{"formula": "Ag₄SbSe₅", "sg": "I4/m", "xc": "r2SCAN meta-GGA", "elastic stiffness C11 [GPa]": 98.4, "elastic stiffness C12 [GPa]": 48.6, "elastic stiffness C13 [GPa]": 48.1, "elastic stiffness C33 [GPa]": 139, "elastic stiffness C44 [GPa]": 18.7, "elastic stiffness C66 [GPa]": 23.1}
{"formula": "potassium thallium chromium oxide (KTlCrO₄)", "sg": "Cmcm", "xc": "r2SCAN meta-GGA", "nearest-neighbour Cr–O distance [angstrom]": 1.64, "nearest-neighbour K–O distance [angstrom]": 2.74, "nearest-neighbour Tl–O distance [angstrom]": 2.74}
{"formula": "intermetallic Ti₃Ni₂Pt", "sg": "P2/m", "xc": "r2SCAN meta-GGA", "ρλ along the worst axis [×10⁻¹⁶ Ω m²]": 25.9, "spin polarization of the current [%]": 37}
{"formula": "C12H44Cl2MnN8O10", "sg": "P-1", "xc": "r²SCAN+U+rVV10", "V/N [Å^3/atom]": 9}
{"formula": "TiAs2", "sg": "I4/mcm", "xc": "r2SCAN meta-GGA", "volume-specific absorption cross-section σ_abs/V of a small sphere in H₂O (400–700 nm) [μm²/μm³]": 9.9, "volume-specific absorption cross-section σ_abs/V of a small sphere in H₂O (700–1350 nm) [μm²/μm³]": 3.2}
{"formula": "intermetallic Mo₃Rh₂Ir₃", "sg": "Immm", "xc": "r2SCAN meta-GGA", "remark": "metallic, and in good metals electrons carry most of the heat", "Pugh's ratio B/G": 1.86, "v_l [km/s]": 5.97, "v_t [km/s]": 3.34, "mean sound speed [km/s]": 3.72, "θ_D [K]": 454, "κ_ph,min [W m-1 K-1]": 1.2}
{"formula": "magnesium silver gold arsenide (Mg₂AgAuAs₂)", "sg": "Pm", "xc": "r2SCAN meta-GGA", "occupation n_4p per As atom": 4.4, "mean energy of the filled arsenic 4p states measured from the Fermi level [eV]": -3.73}
{"formula": "Ag₂SeBr₈", "sg": "P1̄", "xc": "r2SCAN meta-GGA", "r2SCAN band gap without spin-orbit coupling [eV]": 1.02}